Task: estimate the r²SCAN result for SbVSe4 [P-6m2].
Answer: net spin moment 0.17 μB per atom